| Formula | System | Functional | Remark | Result |
|---|---|---|---|---|
| reaction Ir(MeCp)(cod)* → Ir(cyclo[CCH2CH2CHCHCH2CH2CH])(MeCp)* + H* on Ir(111) precovered with 7.4 O per nm² | 1.61 nm² cell, cod: 1,5-cyclooctadiene | r2SCAN+rVV10//rev-vdW-DF2 | the same calculation in rev-vdW-DF2 missed its lab check on clean surfaces' barriers; includes a transfer of charge that depends on the cell, and is probably overstated | Ea from the adsorbed reactant 1.09 eV |
| loss of one H atom from adsorbed (CH3)2NNH2 to the Rh(111) surface, leaving CH3N(CH2)NH2* and H*, at a NH precoverage of 7.9 per nm² | simulation cell of 1.01 nm² in the surface plane | r2SCAN+rVV10//rev-vdW-DF2 | the same calculation in rev-vdW-DF2 missed its lab check on clean surfaces' barriers; the barrier may be too high, as the path starts above the reactants' lowest state; the slab's lower magnetic state isn't used | Ea from the adsorbed reactant 1.23 eV; transition-state energy relative to the gas-phase reactant 0.48 eV |
| the reaction Ru(Me-amd)2(CO)2* → Ru(Me-amd)2(CO)* + CO* on Ru(0001) precovered with 15.7 Zn per nm² | 1.59 nm² cell, Me-amd: N,N'-dimethylacetamidinate | RPBE//rev-vdW-DF2 | the reactant is unbound in this method, so this means little | Ea from the adsorbed reactant 2.65 eV |
| loss of one H atom from adsorbed (CH3)3CNH2 to the Mo(110) surface, leaving (CH3)3CNH* and H*, at a CH2CHCH2 precoverage of 2.7 per nm² | simulation cell of 1.12 nm² in the surface plane | optB88-vdW//rev-vdW-DF2 | the same calculation in rev-vdW-DF2 missed its lab check on clean surfaces' barriers; the barrier may be too high, as the path starts above the reactants' lowest state | Ea from the adsorbed reactant 0.89 eV; change in apparent activation energy relative to the clean surface, both measured from the gas phase 0.50 eV |